Relaxed structures from a DFT study of these cases:
- a 2-atom Mn cluster on hydroxylated monoclinic HfO2(-111), with 2.3 terminal OH and 2.3 bridging OH per nm²
- a single Mn adatom on hydroxylated monoclinic HfO2(-111), with 2.3 terminal OH and 2.3 bridging OH per nm²
- a 3-atom Mn cluster on hydroxylated monoclinic HfO2(-111), with 2.3 terminal OH and 2.3 bridging OH per nm²
- a 4-atom Mn cluster on hydroxylated monoclinic HfO2(-111), with 2.3 terminal OH and 2.3 bridging OH per nm²
- a 5-atom Mn cluster on hydroxylated monoclinic HfO2(-111), with 2.3 terminal OH and 2.3 bridging OH per nm²
- a 6-atom Mn cluster on hydroxylated monoclinic HfO2(-111), with 2.3 terminal OH and 2.3 bridging OH per nm²

They can include metastable forms and reference structures, such as a clean host or a free molecule. Learned potentials proposed many of the starting structures, and made any amorphous part.

A slab (H12Hf36Mn4O78, net moment 2 μB), relaxed in r2SCAN+rVV10 with the first 45 atoms held:
130
Lattice="11.8704 0 0 -4.9449 11.0328 0 0 0 29.8" pbc="T T F"
H 5.752 0.768 2.002
H 0.146 4.445 2.002
H 6.412 8.123 2.002
O 6.536 0.736 2.554
O 0.931 4.414 2.554
O 7.197 8.091 2.554
H 7.313 2.318 2.788
H 1.708 5.995 2.788
H -3.897 9.673 2.788
O 7.826 3.063 3.194
O 2.221 6.74 3.194
O -3.384 10.418 3.194
O 10.59 0.437 3.717
O 4.985 4.115 3.717
O -0.62 7.792 3.717
O 4.18 0.523 3.891
O -1.425 4.201 3.891
O 4.84 7.878 3.891
O 1.743 1.993 4.308
Hf 9.5 2.306 4.263
O 8.008 5.67 4.308
Hf 3.895 5.984 4.263
O 2.403 9.348 4.308
Hf -1.71 9.662 4.263
Hf 6.26 0.164 4.484
O 8.253 0.694 4.527
Hf 3.756 2.563 4.467
Hf 0.655 3.842 4.484
O 2.648 4.372 4.527
Hf -1.849 6.241 4.467
Hf 6.92 7.519 4.484
O -2.957 8.05 4.527
Hf 4.416 9.918 4.467
Hf 0.508 0.409 4.787
Hf 6.773 4.087 4.787
Hf 1.168 7.764 4.787
O 5.818 2.115 5.187
O 0.212 5.793 5.187
O 6.478 9.47 5.187
O -0.556 2.245 5.378
O 5.71 5.923 5.378
O 0.105 9.6 5.378
O 8.502 3.201 5.728
O 2.897 6.879 5.728
O -2.708 10.556 5.728
O 3.701 2.781 6.435
O -1.894 6.467 6.432
O 4.368 10.136 6.437
O 6.62 0.151 6.792
O 1.02 3.837 6.789
O 7.274 7.515 6.802
O 0.21 0.301 6.949
O 6.469 3.98 6.943
O 0.857 7.652 6.943
Hf 5.496 1.983 7.291
Hf -0.108 5.655 7.292
Hf 6.138 9.336 7.313
Hf -0.262 2.288 7.542
Hf 0.389 9.641 7.534
O 4.218 0.414 7.587
O -1.385 4.09 7.561
Hf 5.989 5.961 7.581
O 4.879 7.76 7.589
O 9.647 1.675 7.719
Hf 8.514 3.498 7.745
O 4.013 5.357 7.686
O -1.59 9.033 7.697
Hf -2.697 10.854 7.746
Hf 2.906 7.169 7.751
Hf 8.378 0.113 8
Hf 2.757 3.806 8.002
Hf -2.857 7.466 7.981
O 8.049 5.481 8.328
O 2.414 9.154 8.34
O 1.779 1.803 8.351
O 7.239 1.96 8.5
O 1.619 5.636 8.538
O -3.984 9.312 8.541
O 4.546 2.987 8.849
O -1.086 6.618 8.862
O 5.19 10.263 8.899
O -0.231 2.675 9.558
O 5.986 6.199 9.608
O 0.369 9.922 9.568
O 8.823 3.533 9.899
O 3.236 7.212 9.887
O -2.364 10.887 9.908
O 8.033 0.02 10.075
O 2.449 3.697 10.114
O -3.197 7.364 10.096
Hf 1.496 1.718 10.481
Hf 7.726 5.346 10.471
Hf 2.098 9.037 10.458
O 0.241 0.152 10.781
O 5.611 1.372 10.762
Hf 7.603 1.936 10.799
Hf 4.51 3.175 10.815
Hf 2.025 5.684 10.846
Hf -1.134 6.893 10.809
Hf -3.579 9.331 10.757
O 0.86 7.482 10.903
Hf 5.164 10.686 10.897
Hf -1.246 3.51 11.039
O 6.528 3.742 11.009
O 0.037 5.125 10.952
O 6.291 8.796 11.112
Hf -0.589 10.83 11.057
Hf 4.942 7.183 11.15
O 9.683 1.64 11.415
O -1.57 8.911 11.411
O 4.107 5.132 11.491
O 3.85 9.135 11.535
O 3.268 1.647 11.575
O -2.342 5.33 11.552
O 0.426 2.667 12.1
O 6.799 6.331 12.056
O 1.087 10.051 12.105
H 1.607 10.825 12.473
H 0.997 3.316 12.553
O 7.348 1.258 12.71
O 1.898 5.016 12.893
H 6.692 5.886 12.909
O -3.727 9.493 12.856
H 8.134 1.176 13.26
Mn 3.629 6.029 13.314
Mn 6.277 8.958 13.333
H 1.131 5.329 13.383
H -2.952 9.256 13.371
Mn 3.638 8.673 13.49
Mn 5.342 7.002 14.924

A slab (H12Hf36Mn4O78), relaxed in r2SCAN+rVV10 with the first 45 atoms held:
130
Lattice="11.8704 0 0 -4.9449 11.0328 0 0 0 29.8" pbc="T T F"
H 5.752 0.768 2.002
H 0.146 4.445 2.002
H 6.412 8.123 2.002
O 6.536 0.736 2.554
O 0.931 4.414 2.554
O 7.197 8.091 2.554
H 7.313 2.318 2.788
H 1.708 5.995 2.788
H -3.897 9.673 2.788
O 7.826 3.063 3.194
O 2.221 6.74 3.194
O -3.384 10.418 3.194
O 10.59 0.437 3.717
O 4.985 4.115 3.717
O -0.62 7.792 3.717
O 4.18 0.523 3.891
O -1.425 4.201 3.891
O 4.84 7.878 3.891
O 1.743 1.993 4.308
Hf 9.5 2.306 4.263
O 8.008 5.67 4.308
Hf 3.895 5.984 4.263
O 2.403 9.348 4.308
Hf -1.71 9.662 4.263
Hf 6.26 0.164 4.484
O 8.253 0.694 4.527
Hf 3.756 2.563 4.467
Hf 0.655 3.842 4.484
O 2.648 4.372 4.527
Hf -1.849 6.241 4.467
Hf 6.92 7.519 4.484
O -2.957 8.05 4.527
Hf 4.416 9.918 4.467
Hf 0.508 0.409 4.787
Hf 6.773 4.087 4.787
Hf 1.168 7.764 4.787
O 5.818 2.115 5.187
O 0.212 5.793 5.187
O 6.478 9.47 5.187
O -0.556 2.245 5.378
O 5.71 5.923 5.378
O 0.105 9.6 5.378
O 8.502 3.201 5.728
O 2.897 6.879 5.728
O -2.708 10.556 5.728
O 3.701 2.757 6.433
O -1.91 6.447 6.433
O 4.36 10.124 6.429
O 6.61 0.154 6.792
O 1.01 3.832 6.792
O 7.275 7.49 6.794
O 0.202 0.301 6.938
O 6.468 3.973 6.937
O 0.871 7.656 6.949
Hf 5.499 1.972 7.294
Hf -0.125 5.662 7.299
Hf 6.156 9.332 7.295
Hf 5.998 5.951 7.545
O 4.226 0.413 7.626
Hf -0.271 2.282 7.552
O -1.386 4.086 7.597
O 4.888 7.764 7.626
Hf 0.388 9.639 7.595
O 9.625 1.688 7.681
O 4.01 5.357 7.665
Hf 2.909 7.175 7.734
O -1.575 9.031 7.699
Hf 8.513 3.495 7.756
Hf -2.694 10.844 7.75
Hf 8.362 0.129 7.973
Hf 2.758 3.789 7.967
Hf -2.834 7.461 8.003
O 1.765 1.794 8.342
O 2.454 9.156 8.333
O 8.021 5.462 8.36
O 7.236 1.958 8.523
O 1.627 5.637 8.53
O -3.96 9.304 8.47
O 4.558 3.001 8.842
O -1.056 6.635 8.849
O 5.196 10.374 8.826
O -0.283 2.568 9.589
O 5.953 6.154 9.589
O 0.416 9.901 9.621
O 8.812 3.546 9.949
O 3.18 7.206 9.908
O -2.404 10.906 9.953
O 2.42 3.675 10.054
O -3.206 7.292 10.098
O 3.082 11.014 10.081
Hf 1.462 1.676 10.482
Hf 7.708 5.354 10.505
Hf 2.15 9.059 10.453
O 6.217 8.73 10.629
Hf 1.99 5.594 10.735
O 5.594 1.386 10.815
Hf 7.586 1.916 10.839
Hf 4.503 3.222 10.796
O 0.01 5.051 10.832
Hf -3.669 9.283 10.794
Hf 5.143 10.569 10.79
O 0.204 0.098 10.922
Hf -1.144 6.873 10.869
Hf 4.998 7.166 11.032
Hf -1.261 3.448 11.1
O 6.511 3.766 11.053
O 0.937 7.458 11.082
O -1.492 8.878 11.223
Hf -0.678 10.892 11.152
O 9.657 1.562 11.409
O 4.031 5.252 11.407
O 3.243 1.757 11.535
O 3.928 9.016 11.567
O 9.476 5.315 11.676
O 0.426 2.61 12.105
O 6.68 6.45 12.104
O 1.098 9.932 12.171
H 7.195 7.212 12.48
H 0.967 3.263 12.583
H 1.592 10.677 12.611
O 7.33 1.23 12.739
O -3.838 8.842 12.664
O 1.887 4.922 12.803
H -1.406 10.591 12.992
H 2.818 4.862 13.062
Mn 0.439 8.066 13.159
H 8.113 1.222 13.297
Mn -2.063 8.846 13.38
Mn -1.771 6.146 13.635
Mn 0.641 5.694 14.176

A slab (H12Hf36Mn4O78, net moment 8 μB), relaxed in PBEsol with the first 45 atoms held:
130
Lattice="11.8704 0 0 -4.9449 11.0328 0 0 0 29.8" pbc="T T F"
H 5.752 0.768 2.002
H 0.146 4.445 2.002
H 6.412 8.123 2.002
O 6.536 0.736 2.554
O 0.931 4.414 2.554
O 7.197 8.091 2.554
H 7.313 2.318 2.788
H 1.708 5.995 2.788
H -3.897 9.673 2.788
O 7.826 3.063 3.194
O 2.221 6.74 3.194
O -3.384 10.418 3.194
O 10.59 0.437 3.717
O 4.985 4.115 3.717
O -0.62 7.792 3.717
O 4.18 0.523 3.891
O -1.425 4.201 3.891
O 4.84 7.878 3.891
O 1.743 1.993 4.308
Hf 9.5 2.306 4.263
O 8.008 5.67 4.308
Hf 3.895 5.984 4.263
O 2.403 9.348 4.308
Hf -1.71 9.662 4.263
Hf 6.26 0.164 4.484
O 8.253 0.694 4.527
Hf 3.756 2.563 4.467
Hf 0.655 3.842 4.484
O 2.648 4.372 4.527
Hf -1.849 6.241 4.467
Hf 6.92 7.519 4.484
O -2.957 8.05 4.527
Hf 4.416 9.918 4.467
Hf 0.508 0.409 4.787
Hf 6.773 4.087 4.787
Hf 1.168 7.764 4.787
O 5.818 2.115 5.187
O 0.212 5.793 5.187
O 6.478 9.47 5.187
O -0.556 2.245 5.378
O 5.71 5.923 5.378
O 0.105 9.6 5.378
O 8.502 3.201 5.728
O 2.897 6.879 5.728
O -2.708 10.556 5.728
O 3.697 2.769 6.432
O -1.909 6.451 6.429
O 4.367 10.114 6.433
O 6.609 0.159 6.793
O 1.008 3.834 6.801
O 7.281 7.515 6.805
O 0.211 0.292 6.94
O 6.469 3.973 6.939
O 0.865 7.66 6.943
Hf 5.483 1.977 7.279
Hf -0.12 5.667 7.299
Hf 6.162 9.32 7.283
Hf -0.269 2.278 7.546
O 4.216 0.414 7.606
O -1.383 4.08 7.59
Hf 5.992 5.962 7.583
O 4.888 7.769 7.599
Hf 0.392 9.64 7.589
O 9.619 1.672 7.677
Hf 8.514 3.503 7.732
O 4.017 5.365 7.684
Hf 2.906 7.196 7.75
O -1.589 9.045 7.716
Hf -2.695 10.855 7.755
Hf 8.363 0.1 7.971
Hf 2.756 3.806 7.982
Hf -2.832 7.456 8.01
O 8.026 5.47 8.341
O 2.424 9.165 8.345
O 1.76 1.802 8.35
O 7.226 1.952 8.517
O 1.65 5.651 8.519
O -3.981 9.311 8.552
O 4.54 2.987 8.836
O -1.092 6.632 8.824
O 5.223 10.331 8.846
O -0.31 2.495 9.584
O 5.952 6.178 9.616
O 0.405 9.95 9.618
O 8.806 3.506 9.873
O 3.262 7.282 9.919
O -2.426 10.925 9.946
O 8.056 0 10.061
O 2.399 3.662 10.073
O -3.233 7.301 10.112
Hf 1.475 1.706 10.5
Hf 7.691 5.344 10.483
Hf 2.096 9.063 10.543
Hf 7.597 1.963 10.673
O 0 5.034 10.741
Hf 2.041 5.654 10.742
Hf -3.637 9.309 10.737
O 5.62 1.43 10.81
Hf 4.483 3.22 10.793
O 0.828 7.424 10.791
Hf 5.173 10.621 10.793
Hf -1.182 6.778 10.86
O 6.244 8.776 10.905
O 0.241 0.112 11.036
Hf -1.262 3.471 11.047
O 6.516 3.751 11.015
Hf -0.607 10.894 11.135
Hf 4.953 7.16 11.168
O -1.578 8.897 11.183
O 4.036 5.19 11.344
O 9.603 1.586 11.46
O 3.261 1.709 11.568
O 9.48 5.232 11.566
O 3.936 9.194 11.696
O 0.412 2.722 12.113
O 6.716 6.344 12.109
O 1.214 10.243 12.076
H 0.896 3.495 12.518
H 6.866 0.435 12.644
H 7.288 7.01 12.554
O 7.352 1.339 12.789
O 1.572 5.208 12.774
O -3.515 8.801 12.811
Mn 0.873 7.184 12.924
H 8.257 1.153 13.11
Mn -1.437 8.677 13.162
H 2.389 5.243 13.312
Mn 3.161 8.25 13.258
H 7.708 9.1 13.47
Mn 0.746 9.232 13.558

A slab (H12Hf36Mn4O78, net moment 8 μB), relaxed in rev-vdW-DF2 with the first 45 atoms held:
130
Lattice="11.8704 0 0 -4.9449 11.0328 0 0 0 29.8" pbc="T T F"
H 5.752 0.768 2.002
H 0.146 4.445 2.002
H 6.412 8.123 2.002
O 6.536 0.736 2.554
O 0.931 4.414 2.554
O 7.197 8.091 2.554
H 7.313 2.318 2.788
H 1.708 5.995 2.788
H -3.897 9.673 2.788
O 7.826 3.063 3.194
O 2.221 6.74 3.194
O -3.384 10.418 3.194
O 10.59 0.437 3.717
O 4.985 4.115 3.717
O -0.62 7.792 3.717
O 4.18 0.523 3.891
O -1.425 4.201 3.891
O 4.84 7.878 3.891
O 1.743 1.993 4.308
Hf 9.5 2.306 4.263
O 8.008 5.67 4.308
Hf 3.895 5.984 4.263
O 2.403 9.348 4.308
Hf -1.71 9.662 4.263
Hf 6.26 0.164 4.484
O 8.253 0.694 4.527
Hf 3.756 2.563 4.467
Hf 0.655 3.842 4.484
O 2.648 4.372 4.527
Hf -1.849 6.241 4.467
Hf 6.92 7.519 4.484
O -2.957 8.05 4.527
Hf 4.416 9.918 4.467
Hf 0.508 0.409 4.787
Hf 6.773 4.087 4.787
Hf 1.168 7.764 4.787
O 5.818 2.115 5.187
O 0.212 5.793 5.187
O 6.478 9.47 5.187
O -0.556 2.245 5.378
O 5.71 5.923 5.378
O 0.105 9.6 5.378
O 8.502 3.201 5.728
O 2.897 6.879 5.728
O -2.708 10.556 5.728
O 3.691 2.764 6.447
O -1.914 6.445 6.446
O 4.359 10.105 6.447
O 6.612 0.158 6.808
O 1.012 3.832 6.817
O 7.284 7.511 6.823
O 0.207 0.287 6.959
O 6.466 3.969 6.958
O 0.862 7.654 6.963
Hf 5.483 1.979 7.302
Hf -0.121 5.67 7.324
Hf 6.163 9.321 7.305
O 4.214 0.413 7.632
Hf -0.271 2.273 7.573
O -1.384 4.078 7.62
Hf 5.991 5.957 7.614
O 4.888 7.766 7.636
Hf 0.389 9.635 7.613
O 9.615 1.665 7.688
O 4.013 5.355 7.696
O -1.592 9.034 7.725
Hf 8.512 3.497 7.75
Hf 2.906 7.186 7.771
Hf -2.697 10.847 7.774
Hf 8.361 0.089 7.998
Hf 2.753 3.793 8.014
Hf -2.833 7.442 8.044
O 1.761 1.793 8.383
O 8.029 5.465 8.375
O 2.424 9.158 8.376
O 7.221 1.947 8.558
O 1.643 5.644 8.561
O -3.984 9.302 8.59
O 4.546 2.983 8.881
O -1.087 6.624 8.877
O 5.228 10.332 8.883
O -0.32 2.48 9.626
O 5.947 6.155 9.662
O 0.386 9.927 9.652
O 8.808 3.498 9.909
O 3.256 7.266 9.967
O -2.421 10.91 9.985
O 2.392 3.648 10.12
O 3.103 11.021 10.104
O -3.231 7.291 10.167
Hf 7.693 5.333 10.537
Hf 1.473 1.689 10.55
Hf 2.087 9.052 10.583
Hf 7.593 1.948 10.727
O 0 5.018 10.805
Hf 2.026 5.637 10.801
Hf -3.641 9.293 10.798
Hf 5.166 10.606 10.845
O 5.615 1.406 10.855
Hf 4.481 3.208 10.853
Hf -1.174 6.782 10.934
O 0.836 7.418 10.877
O 6.237 8.754 10.934
O 0.236 0.099 11.095
Hf -1.271 3.454 11.11
O 6.517 3.736 11.085
Hf 4.944 7.148 11.235
Hf -0.612 10.871 11.202
O -1.582 8.882 11.287
O 4.026 5.175 11.42
O 9.589 1.575 11.526
O 3.252 1.697 11.644
O 9.477 5.221 11.643
O 3.924 9.175 11.753
O 1.194 10.179 12.136
O 0.399 2.683 12.187
O 6.711 6.318 12.179
H 0.892 3.428 12.621
H 6.85 0.429 12.738
H 7.268 6.949 12.681
O 7.32 1.329 12.875
O 1.602 5.176 12.857
O -3.562 8.843 12.893
Mn 0.851 7.113 13.151
H 8.197 1.151 13.264
Mn -1.489 8.688 13.321
H 2.432 5.17 13.373
Mn 3.198 8.266 13.404
H 7.636 9.147 13.523
Mn 0.754 9.267 13.744

A slab (H12Hf36Mn4O78, net moment 2 μB), relaxed in PBEsol with the first 45 atoms held:
130
Lattice="11.8704 0 0 -4.9449 11.0328 0 0 0 29.8" pbc="T T F"
H 5.752 0.768 2.002
H 0.146 4.445 2.002
H 6.412 8.123 2.002
O 6.536 0.736 2.554
O 0.931 4.414 2.554
O 7.197 8.091 2.554
H 7.313 2.318 2.788
H 1.708 5.995 2.788
H -3.897 9.673 2.788
O 7.826 3.063 3.194
O 2.221 6.74 3.194
O -3.384 10.418 3.194
O 10.59 0.437 3.717
O 4.985 4.115 3.717
O -0.62 7.792 3.717
O 4.18 0.523 3.891
O -1.425 4.201 3.891
O 4.84 7.878 3.891
O 1.743 1.993 4.308
Hf 9.5 2.306 4.263
O 8.008 5.67 4.308
Hf 3.895 5.984 4.263
O 2.403 9.348 4.308
Hf -1.71 9.662 4.263
Hf 6.26 0.164 4.484
O 8.253 0.694 4.527
Hf 3.756 2.563 4.467
Hf 0.655 3.842 4.484
O 2.648 4.372 4.527
Hf -1.849 6.241 4.467
Hf 6.92 7.519 4.484
O -2.957 8.05 4.527
Hf 4.416 9.918 4.467
Hf 0.508 0.409 4.787
Hf 6.773 4.087 4.787
Hf 1.168 7.764 4.787
O 5.818 2.115 5.187
O 0.212 5.793 5.187
O 6.478 9.47 5.187
O -0.556 2.245 5.378
O 5.71 5.923 5.378
O 0.105 9.6 5.378
O 8.502 3.201 5.728
O 2.897 6.879 5.728
O -2.708 10.556 5.728
O 3.702 2.784 6.433
O -1.893 6.471 6.432
O 4.367 10.133 6.437
O 6.618 0.157 6.788
O 1.018 3.839 6.787
O 7.273 7.516 6.805
O 0.212 0.302 6.943
O 6.473 3.979 6.942
O 0.861 7.654 6.938
Hf 5.494 1.98 7.286
Hf -0.112 5.653 7.285
Hf 6.141 9.331 7.305
Hf -0.26 2.291 7.542
Hf 0.391 9.645 7.531
O 4.215 0.415 7.583
O -1.386 4.09 7.563
Hf 5.994 5.962 7.587
O 4.878 7.762 7.599
O 9.646 1.679 7.714
Hf 8.51 3.497 7.745
O 4.011 5.362 7.689
O -1.588 9.037 7.699
Hf -2.703 10.851 7.746
Hf 2.901 7.175 7.753
Hf 8.375 0.119 7.997
Hf 2.758 3.811 7.998
Hf -2.856 7.472 7.99
O 8.059 5.481 8.328
O 2.406 9.162 8.34
O 1.771 1.803 8.351
O 7.237 1.957 8.502
O 1.617 5.636 8.532
O -3.984 9.314 8.537
O 4.543 2.987 8.844
O -1.078 6.624 8.86
O 5.198 10.286 8.888
O -0.239 2.666 9.563
O 5.987 6.164 9.604
O 0.361 9.928 9.566
O 8.819 3.524 9.904
O 3.208 7.224 9.892
O -2.38 10.892 9.914
O 8.04 0.016 10.068
O 2.441 3.694 10.103
O -3.19 7.367 10.095
Hf 1.495 1.716 10.479
Hf 7.724 5.339 10.47
Hf 2.078 9.046 10.468
O 0.24 0.16 10.839
O 5.609 1.381 10.763
Hf 7.604 1.932 10.797
Hf 4.506 3.179 10.808
Hf 2.022 5.681 10.812
Hf -1.137 6.891 10.808
Hf -3.581 9.334 10.769
O 0.04 5.12 10.949
O 0.859 7.483 10.936
Hf 5.163 10.661 10.873
Hf -1.249 3.505 11.044
O 6.526 3.739 11.026
O 6.285 8.811 11.055
Hf -0.588 10.833 11.06
Hf 4.938 7.16 11.161
O 9.681 1.627 11.428
O -1.574 8.918 11.418
O 4.063 5.136 11.493
O -2.334 5.327 11.542
O 3.269 1.657 11.569
O 3.828 9.149 11.563
O 6.819 6.355 12.04
O 0.435 2.689 12.107
O 1.077 10.074 12.093
H 1.626 10.872 12.458
H 0.994 3.363 12.557
O 7.337 1.197 12.694
O 1.951 5.248 12.908
H 6.657 5.984 12.939
O -3.771 9.377 12.866
H 8.14 1.092 13.234
Mn 3.645 6.268 13.17
Mn 6.285 8.697 13.239
H 1.201 5.58 13.429
Mn 3.89 8.675 13.417
H -2.987 9.175 13.4
Mn 5.161 7.098 14.649

A slab (H12Hf36Mn4O78, net moment 2 μB), relaxed in rev-vdW-DF2 with the first 45 atoms held:
130
Lattice="11.8704 0 0 -4.9449 11.0328 0 0 0 29.8" pbc="T T F"
H 5.752 0.768 2.002
H 0.146 4.445 2.002
H 6.412 8.123 2.002
O 6.536 0.736 2.554
O 0.931 4.414 2.554
O 7.197 8.091 2.554
H 7.313 2.318 2.788
H 1.708 5.995 2.788
H -3.897 9.673 2.788
O 7.826 3.063 3.194
O 2.221 6.74 3.194
O -3.384 10.418 3.194
O 10.59 0.437 3.717
O 4.985 4.115 3.717
O -0.62 7.792 3.717
O 4.18 0.523 3.891
O -1.425 4.201 3.891
O 4.84 7.878 3.891
O 1.743 1.993 4.308
Hf 9.5 2.306 4.263
O 8.008 5.67 4.308
Hf 3.895 5.984 4.263
O 2.403 9.348 4.308
Hf -1.71 9.662 4.263
Hf 6.26 0.164 4.484
O 8.253 0.694 4.527
Hf 3.756 2.563 4.467
Hf 0.655 3.842 4.484
O 2.648 4.372 4.527
Hf -1.849 6.241 4.467
Hf 6.92 7.519 4.484
O -2.957 8.05 4.527
Hf 4.416 9.918 4.467
Hf 0.508 0.409 4.787
Hf 6.773 4.087 4.787
Hf 1.168 7.764 4.787
O 5.818 2.115 5.187
O 0.212 5.793 5.187
O 6.478 9.47 5.187
O -0.556 2.245 5.378
O 5.71 5.923 5.378
O 0.105 9.6 5.378
O 8.502 3.201 5.728
O 2.897 6.879 5.728
O -2.708 10.556 5.728
O 3.696 2.778 6.449
O -1.899 6.465 6.447
O 4.361 10.131 6.452
O 6.621 0.151 6.805
O 1.022 3.837 6.803
O 7.276 7.514 6.82
O 0.208 0.296 6.963
O 6.469 3.975 6.961
O 0.858 7.649 6.958
Hf 5.496 1.981 7.308
Hf -0.111 5.655 7.307
Hf 6.139 9.334 7.328
O 4.214 0.413 7.613
Hf -0.261 2.287 7.568
O -1.387 4.088 7.589
Hf 5.993 5.957 7.615
O 4.876 7.758 7.624
Hf 0.389 9.639 7.558
O 9.645 1.668 7.729
O 4.01 5.352 7.7
O -1.592 9.028 7.71
Hf 8.507 3.489 7.765
Hf 2.902 7.167 7.771
Hf -2.704 10.845 7.765
Hf 8.372 0.108 8.031
Hf 2.757 3.797 8.028
Hf -2.859 7.46 8.018
O 1.774 1.796 8.382
O 8.056 5.475 8.36
O 2.409 9.154 8.373
O 7.233 1.95 8.538
O 1.615 5.631 8.571
O -3.99 9.306 8.577
O 4.549 2.983 8.887
O -1.074 6.621 8.901
O 5.192 10.268 8.931
O -0.244 2.653 9.603
O 5.976 6.157 9.649
O 0.352 9.905 9.61
O 8.822 3.518 9.943
O 3.221 7.213 9.935
O -2.373 10.882 9.949
O 8.031 0.003 10.124
O -3.197 7.354 10.142
O 2.44 3.681 10.151
Hf 1.494 1.705 10.526
Hf 7.722 5.333 10.521
Hf 2.087 9.034 10.511
O 5.607 1.36 10.807
Hf -3.59 9.321 10.822
O 0.233 0.148 10.867
Hf 7.601 1.923 10.868
Hf 4.505 3.169 10.866
Hf 2.025 5.666 10.871
Hf -1.136 6.879 10.863
Hf 5.156 10.651 10.936
O 0.04 5.102 10.982
O 0.865 7.473 11.002
Hf -1.252 3.492 11.102
O 6.523 3.731 11.082
O 6.281 8.796 11.125
Hf -0.597 10.816 11.12
Hf 4.942 7.158 11.231
O 9.68 1.615 11.491
O -1.58 8.901 11.485
O 3.262 1.641 11.646
O 4.065 5.123 11.562
O -2.338 5.315 11.621
O 3.819 9.126 11.646
O 6.814 6.332 12.11
O 0.431 2.66 12.176
O 1.07 10.043 12.172
H 1.602 10.819 12.556
H 0.99 3.3 12.666
O 7.334 1.245 12.789
O -3.759 9.452 12.936
O 1.925 5.243 12.979
H 6.703 5.951 13.007
Mn 3.639 6.258 13.281
H 8.125 1.162 13.35
Mn 6.273 8.846 13.408
H 1.162 5.567 13.486
Mn 3.835 8.693 13.55
H -2.975 9.23 13.463
Mn 5.2 7.076 14.794

A slab (H12Hf36Mn5O78, net moment 5 μB), relaxed in r2SCAN+rVV10 with the first 45 atoms held:
131
Lattice="11.8704 0 0 -4.9449 11.0328 0 0 0 29.8" pbc="T T F"
H 5.752 0.768 2.002
H 0.146 4.445 2.002
H 6.412 8.123 2.002
O 6.536 0.736 2.554
O 0.931 4.414 2.554
O 7.197 8.091 2.554
H 7.313 2.318 2.788
H 1.708 5.995 2.788
H -3.897 9.673 2.788
O 7.826 3.063 3.194
O 2.221 6.74 3.194
O -3.384 10.418 3.194
O 10.59 0.437 3.717
O 4.985 4.115 3.717
O -0.62 7.792 3.717
O 4.18 0.523 3.891
O -1.425 4.201 3.891
O 4.84 7.878 3.891
O 1.743 1.993 4.308
Hf 9.5 2.306 4.263
O 8.008 5.67 4.308
Hf 3.895 5.984 4.263
O 2.403 9.348 4.308
Hf -1.71 9.662 4.263
Hf 6.26 0.164 4.484
O 8.253 0.694 4.527
Hf 3.756 2.563 4.467
Hf 0.655 3.842 4.484
O 2.648 4.372 4.527
Hf -1.849 6.241 4.467
Hf 6.92 7.519 4.484
O -2.957 8.05 4.527
Hf 4.416 9.918 4.467
Hf 0.508 0.409 4.787
Hf 6.773 4.087 4.787
Hf 1.168 7.764 4.787
O 5.818 2.115 5.187
O 0.212 5.793 5.187
O 6.478 9.47 5.187
O -0.556 2.245 5.378
O 5.71 5.923 5.378
O 0.105 9.6 5.378
O 8.502 3.201 5.728
O 2.897 6.879 5.728
O -2.708 10.556 5.728
O 3.695 2.783 6.442
O -1.905 6.447 6.436
O 4.374 10.134 6.429
O 6.606 0.159 6.801
O 1.02 3.833 6.808
O 7.289 7.516 6.8
O 0.208 0.298 6.945
O 6.465 3.979 6.941
O 0.866 7.65 6.95
Hf 5.461 1.995 7.324
Hf -0.112 5.662 7.315
Hf 6.159 9.329 7.289
Hf -0.267 2.292 7.538
Hf 6 5.963 7.541
O 4.212 0.406 7.603
O -1.386 4.086 7.589
O 4.882 7.771 7.585
Hf 0.387 9.637 7.582
O 9.624 1.681 7.677
Hf 8.514 3.503 7.734
O 4.027 5.356 7.69
Hf 2.91 7.166 7.735
O -1.592 9.036 7.699
Hf -2.691 10.854 7.747
Hf 8.359 0.12 7.961
Hf 2.782 3.785 8.037
Hf -2.814 7.448 8.011
O 8.022 5.474 8.341
O 2.464 9.157 8.307
O 1.756 1.805 8.353
O 7.231 1.963 8.513
O 1.638 5.634 8.54
O -3.977 9.311 8.545
O 5.197 10.325 8.846
O 4.509 2.936 8.906
O -1.066 6.62 8.87
O -0.291 2.572 9.581
O 5.978 6.282 9.57
O 0.409 9.896 9.597
O 8.824 3.526 9.881
O 3.212 7.213 9.898
O -2.409 10.921 9.917
O 8.024 0.005 10.069
O -3.215 7.323 10.115
O 2.397 3.686 10.158
Hf 2.136 9.036 10.423
Hf 1.442 1.688 10.471
Hf 7.726 5.37 10.474
Hf 7.587 1.978 10.706
Hf -3.629 9.32 10.728
Hf 1.989 5.662 10.788
O 6.268 8.774 10.841
Hf 5.131 10.581 10.795
O 5.611 1.415 10.879
O 6.499 3.809 10.875
O 0.02 5.049 10.858
Hf -1.162 6.838 10.932
O 0.891 7.497 10.948
O 0.214 0.1 10.966
Hf 4.48 3.285 10.984
Hf 5.001 7.171 11.048
Hf -1.278 3.479 11.056
Hf -0.643 10.902 11.122
O -1.576 8.881 11.294
O 9.62 1.573 11.4
O 4.014 5.3 11.438
O 3.928 9.026 11.545
O 3.167 1.694 11.597
O 9.473 5.26 11.581
O 0.352 2.615 12.13
O 6.666 6.354 12.103
O 1.299 10.073 12.099
H 1.851 10.851 12.318
H 7.238 7.019 12.534
O 7.385 1.678 12.8
H 0.867 3.092 12.795
O -3.726 8.701 12.792
O 1.758 5.873 12.886
H 8.222 1.636 13.273
H 7.453 9.081 13.342
Mn -1.794 9.212 13.34
H 2.473 5.552 13.446
Mn 0.359 7.318 13.384
Mn 3.172 1.017 13.637
Mn 5.557 2.046 13.662
Mn 0.323 10.275 14.016
